underdense amorphous InGaZnO4 of density 4.75 g/cm³, O atom (neighbours Ga at 1.83 Å (which has 4 O), Zn at 2.03 Å (4 O), In at 2.08 Å (4 O); 2.61 Å from the defect) at interstitial H (charge -1; as H on metal; nearest metals Zn at 1.7 Å, In at 2.1 Å, Zn at 2.9 Å, In at 2.9 Å and Ga at 3.3 Å) by LAK on r2SCAN geometries (remark: such values missed their lab check; a learned potential made the glass; usually not the lowest form at this charge) -> quadrupole coupling C_Q of ¹⁷O 4.97 MHz, field-gradient asymmetry η 0.39